Simulation summary

WC run on MnGa2Al6 (#189) finished: E_f = -0.08 eV/atom
N12 run on PbCd3S3Se (#160) finished: E_f = -0.46 eV/atom